Within LAK on r2SCAN geometries, an O atom (bonded to 3 Ga; 3.01 Å from the defect) at an O vacancy (charge +2; the missing O was bonded to 1 In and 2 Ga; nearest metals Ga at 2.3 Å, In at 2.3 Å, Ga at 2.8 Å, Ga at 3.2 Å and Ga at 3.2 Å) in a-InGaZnO (In:Ga:Zn = 1:3:2) (remark: such values missed their lab check; a learned potential made the glass) is found to have a quadrupole coupling C_Q of ¹⁷O of 5.23 MHz.

Within a collision-limit estimate on ωB97M-V//PBE0-D3(BJ), the gas-phase reaction SnMe3(OH) → SnMe3 + OH (remark: not checked against measurements) is found to have a log10 of an upper bound on the high-pressure rate constant in s⁻¹ (200 °C) of -26.7, a log10 of an upper bound on the high-pressure rate constant in s⁻¹ (300 °C) of -19.0 and a log10 of an upper bound on the high-pressure rate constant in s⁻¹ (400 °C) of -13.6.

A surface O atom (bonded to Ir, and to C of the adsorbate; 0.8 Å above the adsorbate-free surface's top heavy atom) beside intact adsorbed hexafluorobutadiene on p(2×2)-O/Ir(111) (0.25 ML, fcc hollow) (surface concentration Γ = 0.98 nm⁻²) was studied in r2SCAN+rVV10 (remark: at best metastable, as a reacted form is lower; a bond of the surface opens), where its bond length O-Ir equals 2.06 Å and its bond length O-C (to the adsorbate) equals 1.29 Å.

the vapor-phase conversion of SiH₂I₂ and Al(CH₃)₃ into SiHI₂CH₃ and AlH(CH₃)₂ by exchange of ligands was studied in transition-state theory with Eckart tunneling on CCSD(T)//ωB97X-D3(BJ) (remark: not checked against measurements; its basis overbinds saddles with such heavy atoms, so the barrier is probably too low), where its log10 of the rate constant in cm³ molecule⁻¹ s⁻¹ (100 °C, high-pressure limit) equals -25.1, its log10 of the rate constant in cm³ molecule⁻¹ s⁻¹ (200 °C, high-pressure limit) equals -23.1, its log10 of the rate constant in cm³ molecule⁻¹ s⁻¹ (300 °C, high-pressure limit) equals -21.7 and its log10 of the rate constant in cm³ molecule⁻¹ s⁻¹ (400 °C, high-pressure limit) equals -20.8.

Ni₇Y₃B₂ (space group P6₃/mmc) (relaxed using the r2SCAN functional) was studied in r2SCAN+SOC + Boltzmann transport with a constant mean free path (remark: not checked against measurements), where its transverse orbital magnetoresistance Δρ/ρ (averaged over three axes, with field times mean free path at 100 T nm) equals 3.8 %, its transverse orbital magnetoresistance Δρ/ρ (averaged over three axes, with field times mean free path at 1000 T nm) equals 69 %, its longitudinal orbital magnetoresistance Δρ/ρ (averaged over three axes, with field times mean free path at 100 T nm) equals 1.6 % and its longitudinal orbital magnetoresistance Δρ/ρ (averaged over three axes, with field times mean free path at 1000 T nm) equals 21 %.

W on a lattice site (W_Si) in diamond cubic Si (space group Fd-3m) (charge 0, spin 1, about Td symmetry, nucleus: Si with 4 Si at 2.36 Å, 4.53 Å from the atom with the most spin, mean of 12 alike) was studied in r2SCAN on HSE06 geometries (remark: the isotropic part lacks core polarization), where its isotropic ²⁹Si hyperfine coupling a equals 1.20 MHz and its axial ²⁹Si hyperfine coupling b (A∥ = a + 2b) equals -0.17 MHz.

Si2H6 adsorbed on Si0.5Ge0.5(100)-(2×1), with one H on each dimer atom (coverage 0.82 per nm², intact) was studied in HSE06-D3//r2SCAN+rVV10 (remark: not checked against measurements; one random arrangement of the alloy), where its adsorption energy (negative if bound) equals -0.55 eV.

the gas-phase reaction Mo(OEt)6 + H2O → Mo(OH)(OEt)5 + EtOH was studied in transition-state theory on ωB97M(2)//PBE0-D3(BJ) (remark: not checked against measurements; the barrier from the reactants' complex may be much higher), where its log10 of the rate per molecule in s⁻¹ under 100 Pa of the co-reactant (200 °C) equals -5.5, its log10 of the rate per molecule in s⁻¹ under 100 Pa of the co-reactant (300 °C) equals -4.3 and its log10 of the rate per molecule in s⁻¹ under 100 Pa of the co-reactant (400 °C) equals -3.4.

the gas-phase reaction SbCl2(SH) → SbCl2 + SH was studied in PBE0-D3(BJ), where its Sb-S distance to the leaving ligand in the reactant equals 2.407 Å, its total Wiberg-Mayer bond order to the leaving ligand equals 0.99, its relaxed force constant of the bond that breaks equals 187 N/m, its Bader charge on the leaving ligand in the reactant equals -0.37 e and its electronic dissociation energy to unrelaxed fragments equals 264 kJ/mol.

Within harmonic transition-state theory on rev-vdW-DF2, ring ligand detachment from adsorbed Ni(cyclo[CCHCHCHCH]) to form Ni* and cyclo[CCHCHCHCH]* on the mixed Al–Ni termination of NiAl(110) (remark: this method missed its lab check on barriers; no saddle was found on the path) is found to have a log10 of the forward rate constant in s⁻¹ (200 °C) of 3.7, a log10 of the forward rate constant in s⁻¹ (300 °C) of 5.6, a log10 of the forward rate constant in s⁻¹ (400 °C) of 6.9 and a log10 of the backward rate constant in s⁻¹ (300 °C, per site at unit coverages) of 10.8.

Within optB88-vdW//rev-vdW-DF2, the reaction CH3N(CH2)CH2CHN(CH2)CH3* → CH3NCH2CHN(CH2)CH3* + CH2* on Co/Si-terminated CoSi(100) (remark: not checked against measurements) is found to have a reaction energy (each species adsorbed separately) of -0.24 eV.

The band of the O-H stretch of OH bonded to Ga (3 modes per cell) on GaN(0001), with OH on three in four of the top Ga atoms and H2O on the rest (1.0 nm² cell) was studied in rev-vdW-DF2 (remark: the slab has an unscreened polarization field), where its mean length of the stretching bonds equals 0.976 Å.

As on O's site in MgO (space group Fm-3m) (charge +1, 2 unpaired electrons, no free-carrier scattering, 1e20 defects/cm³) was studied in HSE06 (partly with r2SCAN force constants) + T-matrix and Boltzmann transport (remark: the same calculation in r2SCAN missed its lab check on dopants that give free carriers; the defect's scattering is probably a little low; leaves out scattering by the defect's spin or reorientation), where its lattice thermal conductivity at 300 K (with only the defect's force-constant change) equals 35.2 W/(m K).

Li substituting for Al (Li_Al) in CuAu-ordered AlGaAs₂ (ordered phase of the alloy) was studied in r2SCAN with HSE06 band edges, where its transition level above valence band (-1/-2) equals 0.42 eV and its transition level below conduction band (-1/-2) equals 1.43 eV.

the reaction RuH(PF2)2* → Ru(PF2)2* + H* on Ru(0001) was studied in r2SCAN+rVV10//rev-vdW-DF2 (remark: the same calculation in rev-vdW-DF2 missed its lab check; no saddle, as the path falls straight to the products; the top lies below the separated reactants or products), where its energy of the proposed path's top above the adsorbed reactant equals -0.04 eV.

Within r2SCAN+rVV10, BCl₃ adsorbed on the clean Pt(111) surface (coverage 0.94 × 10¹⁴ cm⁻², molecular state) (remark: this method missed its lab check) is found to have an adsorption energy (negative if bound) of -1.25 eV.

H at an interstitial site (Hᵢ) in corundum-type Ga₂O₃ (defects of charge +1 at 1×10²⁰ cm⁻³, no scattering by free electrons or holes, mean over crystal directions) was studied in PBEsol (partly with r2SCAN force constants) + T-matrix and Boltzmann transport (remark: the same calculation in r2SCAN missed its lab check on dopants that give free carriers; the defect's scattering is probably a little low), where its lattice thermal conductivity at 200 K equals 23.7 W/(m K), its lattice thermal conductivity at 400 K equals 10.4 W/(m K) and its lattice thermal conductivity at 600 K equals 6.88 W/(m K).

Within ωB97M-V/C-PCM//B3LYP-D4, the aqueous cleavage of the Ge-Si bond of Ge(OSiH3)3-SiH3 (a cluster model of SiGe under its native oxide) by HF (3 added explicit waters, c(etchant) = 1 mol/L, associative path instead of the lowest path located) (remark: this method missed its lab check; ωB97M-V's barriers for Ge and SiGe are far above those from measured etch rates) is found to have a Gibbs energy barrier at 25 °C (largest rise from the reactants or any minimum reached first) of 207.3 kJ/mol.

Within r2SCAN+rVV10, an NbOI2-type monolayer of NbOI2 (at -2% strain along the metal-oxygen chain axis with the other axis held, relaxed from a polar start) (remark: this method missed its lab check; it has no polar well) is found to have a polar displacement of the metals along the metal-oxygen chain axis of 0.000 Å.

the Si(OSiH₃)F₂-OSiH₃ cluster model of SiO₂ at the second transition state of silicon–oxygen bond scission by H₂PO₄⁻ in aqueous medium (3 further explicit waters, etchant at 1 mol/L, associative path; at this point: Si-O forms) was studied in ωB97M-V/SMD//B3LYP-D4, where its Si-O Wiberg bond order (bond to the leaving group) equals 0.62, its intrinsic atomic orbital charge on the central Si equals 1.93 e, its intrinsic atomic orbital charge on the leaving O equals -1.01 e and its Si-O Wiberg bond order (forming bond) equals 0.08.

A Cl atom (bonded to Ta, and to Hf of the surface) of intact adsorbed TaCl5 on non-crystalline HfO₂ carrying 6.7 OH per nm² of surface (surface concentration Γ = 0.84 nm⁻²) was studied in r2SCAN ΔSCF on r2SCAN+rVV10 geometries (remark: its lab check passed, but had no case like this; one small patch, and a learned potential made the glass; a bond of the surface opens), where its core-level Cl 2p3/2 binding energy (from the vacuum level of the adsorbate-free surface, calibrated to one measured line) equals 203.32 eV.

CO overlayer on HfN(100) with both Hf and N exposed (1.03 nm² surface supercell) was studied in rev-vdW-DF2 (remark: not checked against measurements), where its mean adsorption energy per adsorbate (negative if bound) (1.0 per nm²) equals -1.13 eV, its mean adsorption energy per adsorbate (negative if bound) (3.9 per nm²) equals -1.14 eV, its mean adsorption energy per adsorbate (negative if bound) (5.8 per nm²) equals -1.13 eV, its mean adsorption energy per adsorbate (negative if bound) (7.8 per nm²) equals -1.13 eV, its mean adsorption energy per adsorbate (negative if bound) (9.7 per nm²) equals -1.12 eV and its mean adsorption energy per adsorbate (negative if bound) (10.7 per nm²) equals -1.02 eV.

Within transition-state theory on HSE06-D3(BJ)//r2SCAN+rVV10, the reaction PH2(tBu) → PH(tBu)* + H* (PH2(tBu) = (tert-butyl)phosphine) on non-crystalline Al₂O₃ with 7.2 surface OH groups per square nanometer (A = 1.11 nm², P = 10 Pa) (remark: r2SCAN+rVV10 missed its lab check on sticking probabilities; one patch of a glass that a learned potential made; the product can fall back, so it assumes a further step that takes 1 s; the slab has a lower form; with estimated vibrations) is found to have a log10 of the net rate per site in s⁻¹, ignoring competing reactions (150 °C) of -29.6, a log10 of the net rate per site in s⁻¹, ignoring competing reactions (250 °C) of -26.5, a log10 of the net rate per site in s⁻¹, ignoring competing reactions (350 °C) of -24.4 and a log10 of the net rate per site in s⁻¹, ignoring competing reactions (450 °C) of -22.8.

Within r2SCAN on r2SCAN+rVV10 geometries, reacted H2S (split into S (on Rh) and 2 × H (on Rh)) on bare Rh(111) surface (surface concentration Γ = 1.01 nm⁻²) (remark: other products may be lower) is found to have a work function with the adsorbate of 5.20 eV.